PW6B95-D3(BJ)//ωB97X-D3(BJ) gives the homogeneous gas reaction in which RhCl(CO)2 and Si2H6 swap ligands to yield RhH(CO)2 and SiH3SiH2Cl (remark: not checked against measurements; one step's saddle wasn't found in DFT) a TS enthalpy at 298 K relative to separated reactants (singlet pathway, step 2 of 2) of -57.9 kJ mol⁻¹.

transition-state theory on rev-vdW-DF2//r2SCAN+rVV10 gives the reaction O-H* + Mo(C6H6)2 → O-Mo(C6H6)(C6H6·H)* on β-Si3N4(0001) with surface group densities of 6.0 nm⁻² (OH) and 6.0 nm⁻² (NH) (1.50 nm² supercell, gas pressure 10 Pa) (remark: this method missed its lab check on sticking probabilities; a lower path may exist; a structure isn't fully relaxed; the slab has a lower form) a log10 of the forward rate per site in s⁻¹ at 250 °C, ignoring the reverse reaction of -9.1.

PBEsol + non-self-consistent spin-orbit coupling on rescaled r2SCAN geometries gives a suspended 1.28 nm diameter [110]-oriented nanowire of tantalum arsenide (I4_1md, No. 109) (36 atoms/cell, cell formula Ta18As18, 300 K, I ∥ wire axis) (remark: not checked against measurements; partly reconstructed from the ideal cut; the k-mesh may miscount a channel) a ballistic conductance of 4.19 G₀, a Sharvin conductance per unit area of 0.256 ×10¹⁵ S/m², a bulk-normalized ballistic conductance per area of 7.15 and a conductivity ratio σ/σ_bulk assuming equal, constant relaxation times of 3.65.

r2SCAN on r2SCAN+rVV10 geometries gives a vacuum-separated ZrO2 (010) slab containing 6 cation layers and constructed from the monoclinic structure (space group P21/c) (with 2 adsorbed H2O per face in a 27 Å² surface unit cell) (remark: not checked against measurements) an E_rel w.r.t. monoclinic P21/c bulk and H2O(g) at 0 K of -49.9 meV per cation.

HSE06-D3(BJ)//r2SCAN+rVV10 gives the reaction OH* + EtSH → SEt* + H2O (surface group's replacement) on hydroxylated MgO (111) surface carrying 13.1 bridging OH per square nanometre (surface supercell of 0.91 nm²) (remark: not checked against measurements) an adsorption energy before reaction, E(adsorbed) − E(separated) of -0.52 eV.

r2SCAN-D4//rev-vdW-DF2 gives the sublimation of solid Nb2Cl10 to gaseous Nb2Cl10 (molecular crystal, space group P21/c, Z = 2 in the primitive cell) (remark: the same calculation in rev-vdW-DF2 missed its lab check on differences between like compounds) a static sublimation energy without vibrational contributions of 96.4 kJ mol⁻¹, a subl. enthalpy (298 K) of 91.4 kJ mol⁻¹ and a dispersion component (D4) of the static energy of sublimation of 63.1 kJ mol⁻¹.

ωB97M-V without VV10//ωB97X-D3(BJ) gives gaseous WClBr3 (name: tribromochlorotungsten) (remark: not checked against measurements) a mean static electronic polarisability of 18.9 Å³.

DFT-r2SCAN gives an O atom (bonded to 2 In and 1 Ga; to 2 In, 1 Ga and 1 Zn without the defect; 3.36 Å from the defect) at an O vacancy (charge 0; the missing O was bonded to 1 In, 1 Ga and 1 Zn; nearest metals In at 1.7 Å, Zn at 2.0 Å, Ga at 2.1 Å, Zn at 2.8 Å and Ga at 3.1 Å) in a-InGaZnO4 (cooling rate 3 K/ps) (remark: not checked against measurements; a learned potential made the glass; it may ionize in a larger cell; with the core hole its sign may differ) an initial-state O 1s binding energy relative to the average for oxygen in the defect-free film of -0.14 eV and an initial-state chemical shift of the O 1s XPS binding energy from the same atom's defect-free value of -0.07 eV.

LDA on r2SCAN+rVV10 geometries gives a free-standing (100) film of 6 cation layers cut from polar orthorhombic (Pca21) Hf0.5Zr0.5O2 (polar axis c, Hf and Zr in alternate planes, 1×2 cell, bare, doped with 1 Ge for Hf per 51 Å² cell, dopants in the middle layers) (remark: not checked against measurements; includes the doped film's leaving its phase; its sign can depend on which middle layer the dopants took) a doping-induced change in the work function difference between faces (initially higher vacuum-level face minus initially lower) of -0.11 eV.

DFT-r2SCAN predicts that Ru_Mo at the (112) CTB in molybdenum (Im-3m, No. 229) has a Q_Bader(Ru), site nearest the fault plane of -0.84 e, a d_min(Ru–X) at the site nearest the fault plane, X = any neighboring atom of 2.728 Å, a QTAIM charge of Ru at a site remote from the fault of -0.86 e, a Ru nearest-neighbour distance far from the fault plane of 2.741 Å and a relaxation volume far from the fault of -1.8 Å³.

CCSD(T)//ωB97X-D3(BJ) predicts that the gas-phase dissociative electron attachment e⁻ + EtCpH → EtCp⁻ + H (parent molecule: 1-ethylcyclopentadiene) (remark: not checked against measurements) has an Eth (thermochemical, 0 K) of 1.74 eV.

PBEsol on rescaled r2SCAN geometries gives a free-standing 0.47 nm diameter [111] nanowire of W (Im-3m) (3 atoms per repeat) (remark: this method missed its lab check on elements' work functions) a Φ of 4.36 eV.

DFT-r2SCAN predicts that the Fe interstitial in bixbyite indium(III) oxide (+2 charge state with 4 unpaired e⁻) (remark: rough, as an atom is too loosely held to be harmonic) has a force constant k of the Fe–O stretch (3 nearest O atoms) of 8.2 eV/Å² and a radial force constant of the shortest Fe–In pair of 7.9 eV/Å².

ωB97M-V//ωB97X-D3(BJ) gives gaseous ReOCl3 (name: trichlorooxorhenium) an energy change of the cation on relaxation from the neutral geometry of -0.36 eV and an E(anion, optimized) − E(anion, neutral geometry) of -0.38 eV.

rev-vdW-DF2 gives the reaction CoH(PF3)4* → Co(PF3)4* + H* on Al/Co-terminated CoAl(110) precovered with 1.9 PF3 per nm² (1.6 nm² cell) (remark: the program warned about an electronic state) a TS Co···H distance (bond cleavage) of 2.07 Å, a TS imaginary mode frequency with a frozen slab (absolute value) of 179 cm^-1, a q_ads(TS), net Bader charge of -0.53 e and a ZPE correction to Ea,fwd of -0.16 eV.

DFT-r2SCAN predicts that one P atom captured by the Ti monovacancy in titanium disilicide (Fddd, No. 70) (P with 7 Si and 4 Ti neighbors, one Si having left its site to become an antisite on the Ti sublattice) has a ħω_min of the three P normal modes (frozen host) of 30 meV, an energy quantum of the second-highest of the three localised phosphorus vibrations with the host held fixed of 32 meV and a highest vibrational mode energy ħω of P (host atoms fixed) of 37 meV.